Simulation summary

TiAl3 (I4/mmm), Ar migration by the interstitial mechanism, at rest Ar takes a site of Al and pushes that atom out by PBEsol on rescaled r2SCAN geometries (remark: not checked against measurements; the lowest interstitial has a host atom off its site, which may take a high barrier to reach; in the undisturbed crystal it would dissolve less, bind to vacancies much more strongly and perhaps move faster; reaching this path from the most stable site may cost more) -> Em in the (001) plane (w/o ZPE) 1.05 eV, diffusion barrier in the (001) plane with r2SCAN zero-point correction 1.06 eV
Nb4N3 (#139), interstitial H (H_i) diffusion by r²SCAN (remark: not checked against measurements; a lower path may have been missed) -> Em in the (001) plane (w/o ZPE) 3.30 eV, zero-point-corrected activation energy for migration in the (001) plane 3.43 eV
AlTiN2 (#141), interstitial I (I_i) diffusion, in its equilibrium configuration I kicks out a host N atom and occupies its site by r²SCAN (remark: not checked against measurements; the small cell strains the interstitial, raising its energy; the small cell strains the saddle, raising its energy; a lower path may have been missed; reaching this path from the most stable site may cost more; by separate channels that join only at a higher energy) -> Em in the (001) plane (w/o ZPE) 4.01 eV, zero-point-corrected activation energy for migration in the (001) plane 4.00 eV